Simulation summary

Formula; Space group; System; Method; Total magnetic moment per atom [μB per atom]
MgFeO2; R-3m; +3% uniaxial strain along [1-100], other dimensions held; GGA-PBE; 1.0